Calculated properties

Nb1 W4(110) slab (No. 139), t_film = 6.7 Å
functional: r²SCAN
average distance from each atom to its closest neighbor: 2.690 Å
z_max − z_min of the slab's atomic positions: 4.643 Å
closest atom–atom distance: 2.659 Å

Ag1 Al2 Cu1(010) slab (No. 8), t_film = 5.9 Å
functional: GGA-PBE
average distance from each atom to its closest neighbor: 2.583 Å
z_max − z_min of the slab's atomic positions: 4.534 Å
closest atom–atom distance: 2.499 Å

N2 Ta1 Ti1(10-10) slab (No. 164), t_film = 5.1 Å
functional: GGA-PBE
average distance from each atom to its closest neighbor: 2.063 Å
z_max − z_min of the slab's atomic positions: 3.738 Å
closest atom–atom distance: 1.992 Å

manganese phosphorus trisulfide (MnPS3) (No. 12), sheet, layer count 2
functional: rev-vdW-DF2
remark: not the ground state
average distance from each atom to its closest neighbor: 2.155 Å
vertical distance between the top and bottom atoms: 9.674 Å
avg. interlayer spacing: 6.432 Å

PbBr2 (R-3m), sheet, 1 layer
functional: rVV10
average distance from each atom to its closest neighbor: 3.083 Å
vertical distance between the top and bottom atoms: 3.463 Å
a-axis length: 4.418 Å

ordered Ta0.5Nb0.5As0.5P0.5(010) slab (No. 44), t_film = 10.2 Å
functional: GGA-PBEsol
average distance from each atom to its closest neighbor: 2.512 Å
z_max − z_min of the slab's atomic positions: 8.829 Å
closest atom–atom distance: 2.456 Å

L11 NiCu(11-20) slab (No. 166), t_film = 6.2 Å
functional: GGA-PBEsol
average distance from each atom to its closest neighbor: 2.389 Å
z_max − z_min of the slab's atomic positions: 4.901 Å
closest atom–atom distance: 2.331 Å

ordered W0.5Mo0.5(010) slab (No. 74), t_film = 8.9 Å
functional: GGA-PBEsol
average distance from each atom to its closest neighbor: 2.658 Å
z_max − z_min of the slab's atomic positions: 6.531 Å
closest atom–atom distance: 2.651 Å

ordered In0.6Ga0.4As0.2Sb0.8(11-20) slab (No. 160), t_film = 6.8 Å
functional: GGA-PBE
average distance from each atom to its closest neighbor: 2.699 Å
z_max − z_min of the slab's atomic positions: 5.310 Å
closest atom–atom distance: 2.453 Å

Hf1 O1 Te1(11-20) slab (No. 156), t_film = 3.5 Å
functional: GGA-PBEsol
average distance from each atom to its closest neighbor: 2.200 Å
z_max − z_min of the slab's atomic positions: 3.356 Å
closest atom–atom distance: 1.923 Å

2H-CdI2 (P-3m1), sheet, 4 layers
functional: PBE+D3(BJ)
average distance from each atom to its closest neighbor: 2.998 Å
vertical distance between the top and bottom atoms: 24.07 Å
avg. interlayer spacing: 6.866 Å

Sb2 Se5 Sn2(010) slab (No. 8), t_film = 11.8 Å
functional: GGA-PBE
average distance from each atom to its closest neighbor: 2.668 Å
z_max − z_min of the slab's atomic positions: 9.542 Å
closest atom–atom distance: 2.581 Å

lead(II) oxide (PbO), sheet
functional: GGA-PBE
average distance from each atom to its closest neighbor: 2.356 Å
vertical distance between the top and bottom atoms: 2.387 Å
mean interatomic distance between oxygen and its 4 nearest neighbouring atoms: 2.356 Å

ordered In0.6Al0.4P(100) slab (No. 119), t_film = 8.1 Å
functional: GGA-PBEsol
average distance from each atom to its closest neighbor: 2.431 Å
z_max − z_min of the slab's atomic positions: 6.756 Å
closest atom–atom distance: 2.329 Å

indium oxide (In2O3), (0001) film, ≈10 Å thick, In → Ga substitution at the outermost In sites
functional: GGA-PBE
average distance from each atom to its closest neighbor: 2.029 Å
vertical distance between the top and bottom atoms: 7.259 Å
distance from a substituted site to the nearest host atom in the film: 1.815 Å

TiAl (Pmmm), (110) surface, 9.5 Å film
functional: GGA-PBEsol
average distance from each atom to its closest neighbor: 2.733 Å
z_max − z_min of the slab's atomic positions: 7.357 Å
closest atom–atom distance: 2.673 Å